WNb3 (No. 123) / SOGGA / N(E) within ~0.4 eV of E_F 1.068 states/eV per atom
ordered W0.25Mo0.75 (No. 223) / HISS / N(E) within ~0.4 eV of E_F 0.347 states/eV per atom
ordered Hf0.5Zr0.5NbSi (No. 107), Al_Si (next to 4 Hf, 4 Nb and 1 Zr), sublattice concentration 1/10 / HSE / N(E) within ~0.4 eV of E_F 0.433 states/eV per atom
CuAu3 (No. 221), Hf_Au, 16.7% Hf doping / r²SCAN / N(E) within ~0.4 eV of E_F 0.517 states/eV per atom
V10Si6C (No. 162), Nb_V (site 3 of 3), sublattice concentration 1/20 / r²SCAN / N(E) within ~0.4 eV of E_F 0.646 states/eV per atom
MoHfSi (No. 157), Nb_Mo, sublattice concentration 1/9 / r²SCAN / N(E) within ~0.4 eV of E_F 0.818 states/eV per atom
VNi3Se4 (P-43m), Cr substituting for Ni, 1 in 12 / r²SCAN / N(E) within ~0.4 eV of E_F 0.712 states/eV per atom / spin polarisation of the electronic states near the Fermi level -7.05 % / cell spin magnetic moment 9.831 μB / maximum atom-resolved spin moment 2.798 μB
VTi3O6 (No. 6) / r²SCAN (remark: doubtful: it relaxed to a cell whose proportions differ from the given one's by over 8%) / N(E) within ~0.4 eV of E_F 0.347 states/eV per atom / spin polarisation of the electronic states near the Fermi level -17.41 % / maximum atom-resolved spin moment 1.890 μB
ordered Sn0.5Ge0.4Si0.1 (No. 5) / LDA / N(E) within ~0.4 eV of E_F 0.077 states/eV per atom
AgSn5 (Fmmm), neutral Sn vacancy (site 2 of 3), 24-atom cell / HSE / N(E) within ~0.4 eV of E_F 0.389 states/eV per atom
Ta2MnSe4 (P-1), neutral Se vacancy (4-fold site), 28-atom cell / GGA-PBEsol / N(E) within ~0.4 eV of E_F 0.422 states/eV per atom / spin polarisation of the electronic states near the Fermi level -3.04 % / cell spin magnetic moment 0.116 μB / maximum atom-resolved spin moment 3.950 μB
Au2Y5Sb (No. 140), Y_i^0, 32 atoms per supercell / LDA / N(E) within ~0.4 eV of E_F 0.911 states/eV per atom
In2Pt3 (No. 194), Sn_In (site 1 of 3), sublattice concentration 1/16 / AM05 / N(E) within ~0.4 eV of E_F 0.228 states/eV per atom
WZrSi (No. 62) / MGGAC / N(E) within ~0.4 eV of E_F 0.379 states/eV per atom
Ga2Cu2Ag (No. 127) / vdW-DF-cx / N(E) within ~0.4 eV of E_F 0.208 states/eV per atom
V2GaC (P63/mmc) / HSE12s / N(E) within ~0.4 eV of E_F 0.450 states/eV per atom
Co2La (No. 191) / GGA-PBEsol / N(E) within ~0.4 eV of E_F 1.100 states/eV per atom / spin polarisation of the electronic states near the Fermi level -47.40 % / maximum atom-resolved spin moment 0.755 μB
RhAl3 (P42/mnm), Fe substituting for Rh, 1 in 8 / r²SCAN / N(E) within ~0.4 eV of E_F 0.252 states/eV per atom
Pd6YSb4 (No. 187), Xe_i^0, 33 atoms per supercell / GGA-PBEsol / N(E) within ~0.4 eV of E_F 0.399 states/eV per atom
Co3InAu2Ni10 (No. 47) / GGA-PBEsol / N(E) within ~0.4 eV of E_F 1.314 states/eV per atom / spin polarisation of the electronic states near the Fermi level -66.26 % / arithmetic mean of the Voigt and Reuss shear moduli 82.45 GPa / polycrystalline Young's modulus (Hill) 217.8 GPa / maximum atom-resolved spin moment 1.783 μB / ΔH_mix relative to Ni5AuIn2 (I4/mmm) and Ni5AuCo2 (I4/mmm) 26.41 meV per atom
Ni4Ti3 (No. 148) / r²SCAN+rVV10 / N(E) within ~0.4 eV of E_F 0.780 states/eV per atom
FeYC (No. 131), Va_Y^0, 24 atoms per supercell / r²SCAN / N(E) within ~0.4 eV of E_F 0.506 states/eV per atom / spin polarisation of the electronic states near the Fermi level -42.56 % / cell spin magnetic moment 13.89 μB / maximum atom-resolved spin moment 2.514 μB
Al2InIr3 (No. 123), Si_In, sublattice concentration 1/4 / HLE17 (remark: doubtful) / N(E) within ~0.4 eV of E_F 0.263 states/eV per atom
Y6RhIn2 (P-62m), neutral In interstitial, 27-atom cell / HSE / N(E) within ~0.4 eV of E_F 0.797 states/eV per atom